First-principles data

InAl5P6 in Cm, uniaxial strain ε = -1% along [010]
functional: DFT-PBE
theoretical band gap: 1.7 eV

ordered HfSe0.75S1.25, 2D form, +2.4% in-plane biaxial strain
functional: DFT-PBEsol
theoretical band gap: 0.9 eV

Zn6S2SeTe3 in Cm
functional: DFT (LDA)
E_f: -0.6 eV atom⁻¹

wurtzite CdS, [11-20], [0001] shear strain component = +4.5%
functional: DFT-PBE
mean nearest-neighbor separation: 2.564 Å
minimum distance from Cd to its nearest neighbors: 2.564 Å
longest center-to-vertex distance in the Cd coordination polyhedron: 2.575 Å

Heusler Co2MnSi in Fm-3m
functional: DFT-PBEsol
density ρ: 7.770 g cm⁻³
mean nearest-neighbor separation: 2.407 Å
lattice parameter a: 5.558 Å
mean distance between the manganese site and the 8 closest atoms: 2.407 Å
experiment: a = 5.654 Å (L21, 298 K)

H2CdSiO4 in Pm
functional: DFT-PBEsol
density ρ: 5.222 g cm⁻³
mean nearest-neighbor separation: 1.385 Å
lattice parameter a: 4.514 Å
cell length b: 2.888 Å
cell parameter along the c axis: 5.042 Å
β angle of the conventional unit cell: 92.37 deg

InAlAsSb in Pmm2, +1% biaxial strain in the (001) plane
functional: hybrid DFT (HSE06)
theoretical direct band gap: 0.584 eV

NbCrSe2 in P-6m2
functional: DFT-PBEsol
remark: not the ground state
lattice parameter a: 3.374 Å
cell parameter along the c axis: 8.253 Å
density ρ: 6.181 g cm⁻³
mean nearest-neighbor separation: 2.480 Å
minimum distance from Nb to its nearest neighbors: 2.570 Å
longest center-to-vertex distance in the Nb coordination polyhedron: 2.570 Å

Fe3Co2O5 in R-3m, -1.5% strain along [0001], no Poisson relaxation
functional: DFT-PBEsol
remark: doubtful
magnetic moment: 1.8 μB per atom

Co2GeO4 in Fd-3m
functional: DFT (r2SCAN)
magnetic moment: 0.9 μB per atom

SnBrCl in P4/nmm
functional: DFT (LDA)
mean atomic volume: 28 Å³ per atom

Cd5ZnTe6 in C2/m
functional: DFT-PBE
mean atomic volume: 29 Å³ per atom

Na3AgH4O4 in Cm
functional: DFT-PBEsol
minimum distance from Ag to its nearest neighbors: 2.399 Å
longest center-to-vertex distance in the Ag coordination polyhedron: 2.617 Å

ScAgBr4 in P2/m
functional: PBE+D3(BJ)
mean atomic volume: 28 Å³ per atom

Mo2VReS8 in P-6m2
functional: HSEsol
highest spin moment of any atom: 0.904 μB

Ag2NiSn in Pmm2, +1.5% biaxial strain in the (001) plane
functional: DFT-PBEsol
longest center-to-vertex distance in the Ni coordination polyhedron: 3.004 Å
strain along the (001) plane normal: -2.062 %

ordered Ge0.5Si0.5O2 in C2, uniaxial strain ε = +1.5% along [001]
functional: GLLB-SC
remark: doubtful
directional harmonic mean hole mass ⟨1/mh*⟩⁻¹: 4.179 m₀

BaSe3 in P-421m, biaxial ε∥ = +2.25%, (001) plane
functional: DFT (r2SCAN)
strain along the (001) plane normal: -1.361 %

PbSiGe2 in P3m1, same cell size and shape as SnSiGe2
functional: DFT-PBE
mean nearest-neighbor separation: 2.508 Å
mean distance between the lead site and the 4 closest atoms: 2.653 Å

AgCuPdAl in F-43m
functional: PET-MAD-S 1.6 (machine-learned potential)
minimum optical phonon frequency ω_min at the Γ point (imaginary modes negative): 133.3 cm⁻¹

fcc Rb
functional: PBE+D3(BJ)
DOS within ~0.2 eV of EF: 0.897 states/eV per atom
average Fermi velocity: 7.179 10⁵ m/s

B11 ZrAg
functional: rev-vdW-DF2
minimum optical phonon frequency ω_min at the Γ point (imaginary modes negative): 126.8 cm⁻¹

VTiCN in P4/mmm
functional: GFN1-xTB (tight binding)
polycrystalline shear modulus in the Voigt-Reuss-Hill approximation: 113.9 GPa
VRH Young's modulus: 294.3 GPa
c11: 374.9 GPa
c12: 200.3 GPa
c13: 136.0 GPa
c33: 429.1 GPa

MgCr4S8 in R3m, +3% uniaxial strain along [11-20]
functional: DFT (LDA)
magnetic moment: 0.8 μB per atom

WZ GaAs, uniaxial strain ε = +1.5% along [0001]
functional: DFT (r2SCAN)
minimum optical phonon frequency ω_min at the Γ point (imaginary modes negative): 62.16 cm⁻¹

KRbFBr in Pmmm, under 3 GPa pressure
functional: DFT-PBEsol
lattice parameter a: 3.670 Å
cell length b: 4.828 Å
cell parameter along the c axis: 5.354 Å
density ρ: 3.912 g cm⁻³
mean nearest-neighbor separation: 3.032 Å
minimum distance from K to its nearest neighbors: 3.032 Å

ordered InP0.75Sb0.25 in P3m1
functional: PET-OMat-S (machine-learned potential)
mean atomic volume: 29 Å³ per atom

hexagonal close-packed Zn
functional: DFT-PBEsol
bulk modulus B0: 79 GPa
experiment: bulk modulus 69.4 GPa (hcp, polycrystal, 293 K)

AlScO3 in Pm-3m
functional: revPBE
c44: 121.5 GPa
Poisson's ratio νH in the Hill approximation: 0.233
aggregate compressional wave velocity VP: 9.408 km s⁻¹
transverse elastic wave velocity in the polycrystal: 5.552 km s⁻¹
Debye temperature from elastic wave velocities: 854.1 K
experiment: AlScO3 (perovskite, Pnma): longitudinal speed of sound 10.08 km/s (isotropic aggregate), transverse speed of sound 5.72 km/s (isotropic aggregate)

ZnTe5 in Pmna, same cell size and shape as CdTe5
functional: DFT-PBEsol
remark: doubtful
DOS within ~0.4 eV of EF: 0.547 states/eV per atom

MgCd2Zn3O6 in Cm, +3.6% biaxial (100) strain at constant perpendicular cell length
functional: DFT (LDA)
directional harmonic mean hole mass ⟨1/mh*⟩⁻¹: 0.288 m₀

ordered In1.5Ga0.5O3 in R3
functional: PET-OMAD-S (machine-learned potential)
mean atomic volume: 12 Å³ per atom